Simulation summary

crystal, symmetry, case, theory, remark, result
"hydrogenated amorphous silicon, with 10% H (modelled as H12Si108)", -, "reaction Si-H + H2S → Si-SH + H2 of one molecule with one Si-H bond, at one 1.5 Å bond picked as typical, with the attacked Si bonded to 1 H and 3 Si, and the leaving H to 1 Si", rev-vdW-DF2 on r2SCAN+rVV10 geometries, not checked against measurements; a learned potential made the glass; other bonds change too; some cells of the glass have a lower form, energy of the pre-reaction complex relative to the gas-phase molecule and the bare glass -0.40 eV
cobalt disilicide, #225, "fluorite lattice, pulled along [211], free to deform laterally and in shear", RPBE, past the first instability in r2SCAN, Cauchy stress at 22.5% tensile strain 26.1 GPa; Cauchy stress at 25% tensile strain 26.4 GPa; Cauchy stress at 26.2% tensile strain 26.1 GPa; Cauchy stress at 27.5% tensile strain 24.1 GPa
reaction Ru(tmm)(CO)3(g) + HCHO(g) → Ru(s) + CH3CCH(g) + 1/2 C2H2(g) + 4 CO(g) + 3/2 H2(g), -, tmm: trimethylenemethane, RPBE//rev-vdW-DF2, "this method missed its lab check, putting depositions too far uphill", ΔE_rxn (electronic) 4.94 eV; reaction Gibbs energy at 200 °C with all gaseous species at partial pressures of 1 bar 0.88 eV; reaction Gibbs energy at 300 °C with all gaseous species at partial pressures of 1 bar 0.15 eV; reaction Gibbs energy at 400 °C with all gaseous species at partial pressures of 1 bar -0.58 eV
amorphous InGaZnO_x (In/Ga/Zn molar ratio 2/3/1), -, "O atom (bonded to 2 In and 1 Ga; 2.79 Å from the defect) at an O vacancy holding one H (charge -1; as H on metal; the missing O was bonded to 1 In, 1 Ga and 2 Zn; nearest metals Zn at 1.8 Å, Zn at 1.9 Å, Ga at 2.1 Å, In at 2.4 Å and In at 3.4 Å)", r²SCAN, "such values missed their lab check; a learned potential made the glass; metals trap two of the electrons, and in HSE06 such forms are almost never as stable as charge +1", C_Q(¹⁷O) 5.96 MHz; electric field gradient asymmetry parameter 0.50
amorphous In-Ga oxide (In:Ga = 1:1), -, "O atom (bonded to 3 In at 2.04 to 2.11 Å), defect-free, quenched sample 5", r2SCAN with semicore states, such values missed their lab check; a learned potential made the glass, C_Q(¹⁷O) 4.01 MHz
H-occupied O vacancy in amorphous In-Hf oxide with In:Hf = 5:1, -, "Fermi level at Ec, μ referenced to ½E[O2] and ½E[H2]", HSE06 (relaxed in HSE06), "a learned potential made the glass; not checked against measurements; some of its traps are shallow in r2SCAN, and may ionise in a larger cell", "standard deviation of the formation energy over sites, charge state -1 0.71 eV"
PtAl2, Fm-3m, "interstitial F, under 1 bar each of HF and H2, if no compound forms", r²SCAN, "not checked against measurements; the lowest interstitial has a host atom off its site, which may take a high barrier to reach; in the undisturbed crystal it would dissolve less, bind to vacancies more strongly and perhaps move faster", log10 of the fluorine solubility (atoms per host atom) at 100 °C -8.3; log10 of the fluorine solubility (atoms per host atom) at 400 °C -6.1; log10 of the fluorine solubility (atoms per host atom) at 800 °C -5.0
Co substituting for Sc at the Σ11 (113)[1-10] symmetric tilt grain boundary in L12 Al3Sc, -, 1.81 solute atoms per nm², PBEsol + Landauer transport, the same calculation in r2SCAN missed its lab check on pure metals' clean boundaries; the functionals differ widely on the added resistance; what a magnetic solute adds depends strongly on the functional; the functionals differ on the solute's moment; may not be converged; its magnetic state is unsure, AR_↑ 3.63 fΩ m²; RA of the spin-down channel alone 3.63 fΩ m²
amorphous InGaZnO_x (In/Ga/Zn molar ratio 2/1/3), -, "O atom (bonded to 1 Ga and 3 Zn; 3.91 Å from the defect) at two interstitial H from a split H2 (charge 0; as one H on metal and a hydroxyl; the metals nearest to either H are Zn at 1.7 Å, Zn at 1.8 Å, Zn at 2.2 Å, In at 2.6 Å and In at 2.8 Å)", r²SCAN, not checked against measurements; a learned potential made the glass; with the core hole its sign may differ, "O 1s BE shift (initial state only) vs. mean O BE of the defect-free film -0.30 eV; initial-state contribution to the O 1s binding energy shift, referenced to the same atom with no defect present -0.03 eV"
gaseous Hf(OMe)4(SMe2), -, name: (dimethyl sulfide)tetramethoxohafnium, binary-encounter-Bethe (BEB) theory on Hartree-Fock orbitals with an ωB97M-V threshold, not checked against measurements, total cross section for ionization by electron impact at 70 eV 30.0 Å²; total cross section for ionization by electron impact at 100 eV 29.8 Å²; total cross section for ionization by electron impact at 200 eV 24.3 Å²; total cross section for ionization by electron impact at 500 eV 14.5 Å²; total cross section for ionization by electron impact at 1000 eV 8.89 Å²
an O vacancy with 2 N in place of 2 O beside it near the interface of amorphous Al2O3 on amorphous InGaZnO4, -, 6.4 Å into the amorphous InGaZnO4 from interface 1, HISS, one site in one model; includes a wider rearrangement of the stack; an unsure charge correction; the same calculation in HSE06 missed its lab check, thermodynamic charge-state transition energy (+5/+4) measured from the valence band top of amorphous InGaZnO4 1.63 eV
the reaction Ru(tmm)(CO)3* → Ru(CH2C(CH)CH2)(CO)3* + H* on Al-terminated RuAl(100) precovered with 22.3 Ru per nm², -, "1.61 nm² cell, tmm: trimethylenemethane", r2SCAN+rVV10//rev-vdW-DF2, the same calculation in rev-vdW-DF2 missed its lab check on clean surfaces' barriers; the program warned about an electronic state; the search may have missed a lower arrangement of the layer, ETS − E(gas-phase reactant) -5.16 eV
clean amorphous Al2O3, -, "surface Al atom (bonded to 5 O; 2.4 Å below the adsorbate-free surface's top heavy atom) beside intact adsorbed ZrCl4, coverage 0.90 × 10¹⁴ cm⁻²", r2SCAN on r2SCAN+rVV10 geometries, "one small patch, and a learned potential made the glass; at best metastable, as a reacted form is lower", "Bader charge on Al in the ground state 2.51 e; final-state partial charge on Al from Bader analysis, including the charge of the core hole 2.96 e"
h-boron nitride, #194, "N on the B site, at the measured lattice, charge -1, spin 1/2, about Cs symmetry, nucleus: B with 3 N at 1.44 to 1.46 Å, 4.45 Å from the atom with the most spin, mean of 2 alike", r2SCAN on HSE06 geometries, "a lower, rearranged state exists; in a test radical the isotropic part was over 25% off the all-electron value", isotropic component of the boron-11 hyperfine interaction 2.04 MHz; A_dip(¹¹B) (A∥ = A_iso + 2A_dip) 0.41 MHz
a parallel bilayer of WSi2N4 in AbBcBbA BcCaCcB stacking, -, "at +4% biaxial strain, sites lettered from the bottom, anions in capitals", HSE06 on r2SCAN+rVV10 geometries, not checked against measurements, valence band edge Ev at the zone centre relative to the vacuum above the top surface -5.025 eV; fraction of the VBM state localized on layer 1 from the bottom 98 %; fraction of the VBM state localized on layer 2 from the bottom 2 %; conduction band edge at K with respect to the vacuum level above the slab -3.499 eV; proportion of the conduction-band-edge state localised in layer 1 from the bottom 0.00 %; proportion of the conduction-band-edge state localised in layer 2 from the bottom 100 %
amorphous ternary oxide containing indium and gallium in a mole ratio of 2 to 1, -, "O atom (bonded to 1 In and 2 Ga; 3.77 Å from the defect) at interstitial H (charge -1; as H on metal; nearest metals In at 1.8 Å, In at 2.0 Å, Ga at 2.7 Å, In at 3.5 Å and In at 3.6 Å)", LAK on r2SCAN geometries, such values missed their lab check; a learned potential made the glass; usually not the lowest form at this charge; includes a lasting rearrangement of the glass, C_Q(¹⁷O) 5.04 MHz
In2O3 (Ia-3) with Sb on 3.12% of the In sites (9.5×10²⁰ cm⁻³), -, "periodic array of neutral dopants, site beside 6 O, at the undoped r2SCAN lattice, site symmetry -3, no spin-orbit coupling", HSE06 on r2SCAN geometries, "this method missed its lab check; another form is close in energy, and other methods may prefer it", "calculated ΔEg (undoped host, same electron density, jellium background) -0.215 eV; optical gap widening in a charged cell of the undoped host with as many extra electrons and a uniform positive background 1.595 eV; optical effective mass m*_opt of the dopant-free host with as many extra electrons and a uniform neutralizing background 0.426 m_e; unscreened plasma frequency of the undoped host with the same number of electrons in a jellium background 2.48 eV"
wurtzite AlN, P63mc, "Be on Al's site next to S on N's site, charge +1, spin 1/2, about Cs symmetry, nucleus: N with 3 Al at 1.90 Å, with the most spin", HSE, -, atomic p spin population ρp (PAW sphere) 0.482 electrons
molybdenum, #229, "Cu on one Mo site paired with F displaced from the center of a second, vacant Mo site, supercell with 108 lattice sites", PBEsol on rescaled r2SCAN geometries, "not checked against measurements; may include binding to the vacancy beside F; the interaction reaches far, so further shells and periodic images may matter; only an order of magnitude, with no vibrational entropy", "base-10 logarithm of the mass-action constant for pair formation at 100 °C (dilute solution, concentrations per host atom) 7.8; base-10 logarithm of the mass-action constant for pair formation at 400 °C (dilute solution, concentrations per host atom) 4.6"
bare NiAl(110), -, "ordered monolayer of the amine C6H7N (R-NH2 → RNH2*, R = phenyl), 4.33 molecules per nm², 2 per cell", rev-vdW-DF2, not checked against measurements, reaction energy per molecule relative to the uncoated surface and gas-phase molecules (negative = favorable) -0.90 eV; SAM formation energy per area vs the unfunctionalized surface and gas-phase precursor (favorable when negative) -3.9 eV/nm²; WF of the uncoated surface 4.92 eV
an adlayer of Me-amd on Al/Cu-terminated η2-CuAl(001) (axes b < c < a), -, "1.48 nm² cell, Me-amd: N,N'-dimethylacetamidinate", rev-vdW-DF2, "a forced packing, past saturation", work function for an areal density of 4.1 adsorbates per nm² 1.83 eV; mean Bader charge per adsorbate at 4.1 per nm² -0.99 e
Al6Re, #63, "off-stoichiometric, +0.2 at.% Re", RPBE + transition-state theory with r2SCAN vibrations, the same calculation in r2SCAN missed its lab check on diffusion in compounds; a lower path may exist, "Ea of the net-transport (non-tracer) diffusivity of Al along b at 300 °C 1.36 eV; base-10 logarithm of the net-transport diffusion coefficient of aluminum along [010], as distinct from its tracer value, in cm²/s at 100 °C -20.9; base-10 logarithm of the net-transport diffusion coefficient of aluminum along [010], as distinct from its tracer value, in cm²/s at 300 °C -14.5; base-10 logarithm of the net-transport diffusion coefficient of aluminum along [010], as distinct from its tracer value, in cm²/s at 400 °C -12.8"
wurtzite beryllium oxide, #186, "oxygen divacancy, charge -2, atom: O with 3 Be at 1.55 Å, 2.9 Å from the defect", PBEsol ΔSCF on r2SCAN geometries, such values missed their lab check, O 1s core-level binding energy shift from the defect-free crystal -2.52 eV
amorphous In-Ga-Zn oxide (In:Ga:Zn = 2:1:1), -, "O atom (neighbours Ga at 1.83 Å (which has 4 O), In at 2.13 Å (5 O), In at 2.16 Å (6 O)), defect-free, quenched sample 5, 1 eV broadening, energy scale calibrated to ZnO's measured peak", r2SCAN with half a core hole, such values missed their lab check; a learned potential made the glass, O K-edge absorption onset at a cross section of 0.25 Mb 531.77 eV; intensity-weighted mean energy of the O K-edge absorption (528–548 eV) 538.54 eV; location of the 1st of 3 maxima in the O K-edge absorption cross-section 534.9 eV; position of the 2nd of 3 oxygen K-edge absorption peaks 537.3 eV; energy of the 3rd of 3 peaks in the O K-edge XAS spectrum 539.7 eV
"dried amorphous SiO2, with strained, exposed Si and 1.4 free OH per nm²", -, "surface Si atom (bonded to 4 O, and to N of the adsorbate; 1.4 Å below the adsorbate-free surface's top heavy atom) beside intact adsorbed Sn(NMe2)4, coverage 0.69 per nm²", PBEsol ΔSCF on r2SCAN+rVV10 geometries, "its lab check passed, but had no case like this; one small patch, and a learned potential made the glass; the surface is metastable, as it has a lower form", BE(Si 2p3/2) relative to E_vac of the surface prior to adsorption (single-line experimental calibration) 108.76 eV; Si 2p3/2 binding energy shift relative to the substrate peak 0.19 eV
a bilayer of PtSSe (S-Pt-Se from the bottom) on PtSSe (Se-Pt-S from the bottom) in AcB AcB stacking, -, "sites lettered from the bottom, anions in capitals", r2SCAN+rVV10, not checked against measurements, E_rel (reference: AcB CbA stacking) -43.69 meV per unit cell; interlayer distance between facing atomic planes 2.570 Å; rigid-layer shear mode frequency 26.6 cm^-1; interlayer breathing frequency ωLB in the rigid-layer model 25.5 cm^-1
solid Dy(C9H19O4Si2)3(py) (C9H19O4Si2 has SMILES C[Si](C)(C)OC(=O)C=C([O-])O[Si](C)(C)C), -, "molecular crystal, space group C2/c, Z = 4 in the primitive cell", rev-vdW-DF2, the crystal wasn't fully relaxed, d_avg(Dy–O) 2.288 Å; d_avg(Dy–N) 2.554 Å; shortest non-bonded O...H distance between molecules 2.36 Å; shortest nonbonded C...C distance between molecules 3.26 Å; shortest non-bonded C...H distance between molecules 2.74 Å
fluorinated monoclinic HfO2(-111) with a surface F density of 18.3 × 10¹⁴ cm⁻², -, "C atom (bonded to 3 H and N; one of 6 alike) of intact adsorbed SiH(NMe2)3, coverage 0.76 × 10¹⁴ cm⁻²", HSE06 ΔSCF on r2SCAN+rVV10 geometries, "its lab check passed, but had no case like this; the surface is metastable, as it has a lower form; a bond of the surface opens", BE(C 1s) relative to E_vac of the surface prior to adsorption (single-line experimental calibration) 293.17 eV
aluminum arsenide, -, "P interstitial, q = -1, defect density 1×10²⁰ cm⁻³, without phonon-carrier scattering", HSE06 (partly with r2SCAN force constants) + T-matrix and Boltzmann transport, "the same calculation in r2SCAN missed its lab check on dopants that give free carriers; the defect's scattering is probably a little low; from a small supercell, whose images affect the defect strongly", "avg. phonon-defect scattering rate (ΔIFC only, f = 0.5 THz) 0.075 ns⁻¹; avg. phonon-defect scattering rate (ΔIFC only, f = 1 THz) 1.6 ns⁻¹; avg. phonon-defect scattering rate (ΔIFC only, f = 1.5 THz) 14 ns⁻¹; avg. phonon-defect scattering rate (ΔIFC only, f = 2 THz) 91 ns⁻¹; avg. phonon-defect scattering rate (ΔIFC only, f = 3 THz) 88 ns⁻¹; avg. phonon-defect scattering rate (ΔIFC only, f = 4 THz) 76 ns⁻¹"
"fluorinated monoclinic ZrO2(-111), with 18.0 F per nm²", -, "top Zr atom (originally bonded to 6 F; already out on the surface, 6.4 Å from its lattice site) carrying 1 SCH3 (the surface has 1 F fewer), in a rebuilt form of the surface, 1.33 nm² cell", r2SCAN+rVV10, "the surface has many rebuilt forms, and lower ones may exist; the surface is metastable, as it has a lower form", Bader charge of the Zr atom 2.70 e; total ligand charge from Bader analysis -0.46 e; outward displacement Δz of the zirconium atom -1.34 Å; shortest surface bond of the Zr atom 2.12 Å; no. of Zr-surface bonds left 3
"hydroxylated monoclinic ZrO2(-111), with 4.5 bridging OH per nm²", -, "C atom (bonded to 2 H, C and I) of intact adsorbed EtI, coverage 0.75 per nm²", r2SCAN ΔSCF on r2SCAN+rVV10 geometries, not checked against measurements, "core-level C 1s binding-energy shift (relative to C bonded to 2 H, C and I in gaseous EtI) -0.96 eV; initial-state part of the C 1s shift (relative to C bonded to 2 H, C and I in gaseous EtI) 0.34 eV; final-state (screening) part of the C 1s shift (relative to C bonded to 2 H, C and I in gaseous EtI) -1.30 eV"
the aqueous cleavage of the Si-Si bond of SiF3-SiH2BH3⁻ (a cluster model of boron-doped silicon) by water, -, "3 further explicit waters, in pure water, associative path", ωB97M-V/SMD//B3LYP-D4, this method missed its lab check, "Gibbs energy change ΔG for forming the prereaction complex from the separated reactants at 25 °C 23.3 kJ/mol; first transition-state Gibbs energy referenced to infinitely separated reactants (silicon–oxygen bond formation and 2 hydrogen transfers, 25 °C) 66.1 kJ/mol; Gibbs free energy of the intermediate (adduct) relative to the separated reactants at 25 °C 45.5 kJ/mol; ΔG(separated reactants → TS2) at 25 °C (H transfer with Si–Si bond breaking) 144.4 kJ/mol; ΔG of the product complex vs. separated reactants (25 °C) -76.9 kJ/mol"